Relaxed structures from a DFT study of these cases:
- the reaction Ga(OiPr)2* + iPrOH(g) → Ga(OiPr)3* + H* (on O) at a top Ga atom (originally bonded to 3 O) on bare β-Ga2O3(010)
- the reaction Ga(OiPr)3* + 3 H* (on O) → Ga vacancy holding 3 H + Ga(OiPr)3(g) at a top Ga atom (originally bonded to 3 O) on bare β-Ga2O3(010)
- the reaction Ga* + 3 iPrOH(g) → Ga vacancy holding 3 H + Ga(OiPr)3(g) at a top Ga atom (originally bonded to 3 O) on bare β-Ga2O3(010)
- the etch reaction 1/2 Ga2O3(s) + 3 iPrOH(g) → Ga(OiPr)3(g) + 1.5 H2O(g) of bulk Ga2O3 (C2/m)
- a top Ga atom (originally bonded to 3 O) carrying 2 OiPr (the surface has 2 H on its O atoms) on bare β-Ga2O3(010)
- a top Ga atom (originally bonded to 3 O) carrying 3 OiPr (the surface has 3 H on its O atoms) on bare β-Ga2O3(010)

They can include metastable forms and reference structures, such as a clean host or a free molecule. Learned potentials proposed many of the starting structures, and made any amorphous part.

A slab (C9Ga48H24O75), relaxed in r2SCAN+rVV10 with the first 40 atoms held:
156
Lattice="11.595 0 0 -2.9132 11.8541 0 0 0 27.5" pbc="T T F"
O 1.456 0.069 6.014
O 7.253 0.069 6.014
O 1.499 3.641 6.036
O 7.296 3.641 6.036
O 4.134 3.983 6
O 9.931 3.983 6
O -1.263 7.878 6
O 4.535 7.878 6
O 1.372 8.219 6.035
O 7.17 8.219 6.035
O 1.416 11.791 6.014
O 7.213 11.791 6.014
Ga 1.415 1.8 6.404
Ga 7.213 1.8 6.404
Ga -0.049 4.481 6.366
Ga 5.748 4.481 6.366
Ga 2.92 7.38 6.366
Ga 8.718 7.38 6.366
Ga 1.456 10.06 6.404
Ga 7.253 10.06 6.404
Ga 4.34 0.983 7.488
Ga 10.137 0.983 7.488
Ga 3.006 4.064 7.471
Ga 8.803 4.064 7.471
Ga -0.135 7.796 7.471
Ga 5.663 7.796 7.471
Ga -1.469 10.877 7.488
Ga 4.329 10.877 7.488
O 0.099 5.854 7.574
O 5.896 5.854 7.574
O 2.772 6.006 7.574
O 8.57 6.006 7.574
O 0.068 2.008 7.723
O 5.866 2.008 7.723
O 2.818 2.07 7.684
O 8.616 2.07 7.684
O 0.053 9.79 7.684
O 5.85 9.79 7.684
O 2.803 9.852 7.722
O 8.6 9.852 7.722
O 4.18 4.09 9.039
O 9.982 4.087 9.045
O -1.352 7.788 9.018
O 4.301 0.012 9.112
O 10.093 0.016 9.116
O 1.55 3.87 9.124
O 7.355 3.878 9.11
O 4.47 7.813 9.071
O 1.287 7.99 9.121
O 7.091 7.998 9.145
O -1.408 11.841 9.113
O 4.364 11.805 9.126
Ga 0.007 4.913 9.187
Ga 5.806 4.916 9.191
Ga 8.627 6.935 9.188
Ga 2.852 6.95 9.19
Ga 1.547 9.967 9.2
Ga 7.324 9.971 9.204
Ga 1.335 1.889 9.263
Ga 7.143 1.876 9.258
Ga 2.988 4.018 10.523
Ga 8.791 4.01 10.528
Ga -0.199 7.809 10.487
Ga 4.321 1.041 10.642
O 2.776 2.059 10.631
O 8.594 2.066 10.606
Ga 5.64 7.841 10.577
O 0.072 9.79 10.635
O 8.599 9.982 10.646
Ga 10.105 1.024 10.658
O 5.936 1.881 10.73
O 0.059 5.944 10.684
O 2.831 5.947 10.698
O 5.846 5.946 10.694
O 8.603 5.934 10.7
O 5.922 9.802 10.709
O 2.715 9.937 10.736
Ga 4.319 10.802 10.671
Ga -1.429 10.932 10.7
O 0.153 1.802 10.78
O 4.226 3.967 11.995
O 10.049 3.976 12.032
O -1.374 7.876 12.023
O 7.289 3.847 12.07
O 1.457 3.874 12.103
Ga 1.338 9.969 12.103
O 7.352 0.002 12.216
O 4.49 7.904 12.164
O 1.46 8.026 12.18
O 7.187 8.038 12.217
Ga 7.55 9.947 12.157
O 1.402 11.849 12.213
Ga 5.769 4.913 12.264
Ga -0.027 4.984 12.301
Ga 2.943 6.885 12.307
Ga 8.696 6.873 12.313
O -1.34 11.831 12.321
O 7.013 11.831 12.273
Ga 1.216 1.915 12.425
Ga 6.935 1.922 12.405
H 5.401 11.759 12.421
Ga 2.928 4.114 13.344
Ga 8.709 4.099 13.34
Ga -0.046 7.744 13.353
Ga 5.811 7.607 13.494
O 0.126 9.569 13.639
Ga 4.196 1.166 13.703
O 2.74 2.325 13.697
O 8.537 2.288 13.701
O 8.646 9.896 13.665
Ga 9.992 1.186 13.763
O 5.75 2.001 13.785
O 2.897 5.841 13.782
O 8.682 5.829 13.787
O 5.843 5.858 13.782
O 0.006 6.024 13.782
O 0.036 1.85 13.861
Ga -1.159 10.883 13.932
H 3.286 9.124 14.095
H 3.918 10.765 14.332
O 5.988 9.082 14.583
C 3.672 9.832 14.839
O 0.454 11.813 14.861
H 0.56 0.588 15.102
H -1.769 8.332 15.223
O 6.693 11.842 15.211
Ga 7.849 10.326 15.273
O -2.125 11.537 15.434
H 4.17 7.179 15.469
C 4.888 9.235 15.527
H 2.966 0.426 15.603
H 2.872 10.019 15.559
H 7.526 1.637 15.77
H 7.688 7.477 16.026
H 9.956 2.57 16.136
H -1.504 6.891 16.196
C -1.833 7.931 16.243
C 4.573 7.907 16.187
H 5.254 9.927 16.29
H 7.15 0.026 16.378
C 9.242 0.563 16.53
C 7.768 0.906 16.542
H 5.464 7.483 16.651
C 8.322 8.038 16.73
O 7.894 9.4 16.796
H 11.175 1.498 16.855
C 10.117 1.757 16.851
H -1.165 8.507 16.888
H 3.812 8.044 16.958
H 6.537 11.616 17.248
H 7.51 1.324 17.518
H 9.856 2.137 17.839
H 8.421 6.387 18.118
C 8.16 7.447 18.117
H 7.128 7.553 18.456
H 8.807 7.97 18.825
